DFT results

1. ZrO2(001) (P42/nmc)/DyCl3(001) (Cmcm) junction: r2SCAN+rVV10 W_sep 0.717 J/m2, minimum distance across the interface d_min 2.15 Å, interface dipole -0.560 eV
2. FeNi3(100) (Pm-3m) on top of RbAlF4(001) (P4/mbm): r2SCAN+rVV10 with HSE06 band edges (remark: this method failed a lab check: a barrier's change between two metals on one substrate) n-type barrier height 6.62 eV, p-type barrier height 3.04 eV
3. F-43m ZnS(110) on Pbcn MgTe2O5(001): r2SCAN+rVV10 with HSE06 band edges ΔEv (ZnS relative to MgTe2O5) -0.454 eV, ΔEc (ZnS relative to MgTe2O5) -0.321 eV
4. Bi2Te3(0001) (R-3m)/BaO2H2(001) (P21/c) junction: r2SCAN+rVV10 W_sep 0.252 J/m2, minimum distance across the interface d_min 3.22 Å, interface dipole 0.393 eV
5. MgI2 on MoSeTe: HSE06 with r2SCAN's spin-orbit shift calculated band gap Eg of MoSeTe 1.59 eV, calculated band gap Eg of MgI2 4.25 eV
6. AgCuS(010) (Cmcm)/ZnSe(100) (F-43m) junction: r2SCAN+rVV10 W_sep 1.16 J/m2, minimum distance across the interface d_min 2.22 Å, interface dipole 0.172 eV
7. Rh2CdSi (space group P4/mmm): r2SCAN mean atomic volume 14 Å³/atom
8. Pnnm InS(010) on R-3m KPrTe2(10-14), fit 2: r2SCAN+rVV10 with HSE06 band edges (remark: 4f levels left out) ΔEv (InS relative to KPrTe2) -0.468 eV, ΔEc (InS relative to KPrTe2) -0.182 eV
9. strontium trisulfide (space group Aea2): derived from HSE06 and from an estimate of the branch point (r2SCAN) shifted charge neutrality level (CNL) above the VBM 0.325 eV
10. Cs2O(0001) (R-3m)/InP(111)B (F-43m) junction: r2SCAN+rVV10 W_sep 1.01 J/m2, minimum distance across the interface d_min 2.02 Å, interface dipole -2.95 eV
11. Bi4Ge3O12(100) (I-43d)/TaON(100) (P21/c) junction: r2SCAN+rVV10 W_sep 1.54 J/m2, minimum distance across the interface d_min 1.92 Å, interface dipole -0.904 eV
12. chalcopyrite GaAlAs2 (space group I-42d): r2SCAN+rVV10 magnetization M 0.0 μB/atom
13. Fm-3m NdSb(100) on Pm-3m Sr3BiN(100): r2SCAN+rVV10 minimum distance across the interface d_min 2.25 Å, interface dipole 1.97 eV
14. Na2S5(110) (Pnma) grown on MoSe2(0001) (P63/mmc): r2SCAN+rVV10 with HSE06 band edges ΔEv (Na2S5 relative to MoSe2) 0.00887 eV, ΔEc (Na2S5 relative to MoSe2) 1.39 eV
15. Fm-3m LaH2(111) on P-1 In4Sn3O12(001): r2SCAN+rVV10 (remark: this method failed a lab check: work of separation) W_sep 2.54 J/m2
16. TiS3(10-1) (P21/m)/CdTe(110) (F-43m) junction: r2SCAN+rVV10 W_sep 0.322 J/m2, minimum distance across the interface d_min 2.70 Å, interface dipole 0.0680 eV
17. Cmcm La3TaO7(110) on Pc Ag2ZnSiS4(010): r2SCAN+rVV10 with HSE06 band edges ΔEv (La3TaO7 relative to Ag2ZnSiS4) 0.164 eV, ΔEc (La3TaO7 relative to Ag2ZnSiS4) 2.11 eV
18. Hf5Te4(100) (I4/m) on top of Te(10-10) (P3121), lattice match 2: r2SCAN+rVV10 with HSE06 band edges (remark: this method failed a lab check: a barrier's change between two metals on one substrate) n-type barrier height 0.418 eV, p-type barrier height -0.00604 eV
19. LaGaO3(110) (Pnma)/La2Pd2O5(110) (P42/m) junction: r2SCAN+rVV10 W_sep 1.70 J/m2, minimum distance across the interface d_min 2.37 Å, interface dipole 0.399 eV
20. Si2CN4(100) (Aea2)/BeSiN2(010) (Pna21) junction: r2SCAN+rVV10 W_sep 2.28 J/m2, minimum distance across the interface d_min 1.72 Å, interface dipole -0.351 eV
21. CuPt-ordered Ga2AsP: an estimate of the branch point (r2SCAN+rVV10) branch-point energy relative to the valence band maximum 0.23 eV
22. Co(10-10)/ZrS2 monolayer contact: r2SCAN+rVV10 unrelaxed work of adhesion 1.69 J/m2, interfacial spacing 1.62 Å, contact work function 4.80 eV, vacuum level (VL) shift due to the added sheet 0.349 eV
23. Ag(111) (Fm-3m)/BaMg2P2(10-11) (P-3m1) junction, lattice match 4: r2SCAN+rVV10 (remark: this method failed a lab check: work of separation) W_sep 0.939 J/m2
24. Nb5Te4(100) (I4/m)/PbTi3O7(100) (P21/m) junction: r2SCAN+rVV10 (remark: this method failed a lab check: work of separation) W_sep 0.561 J/m2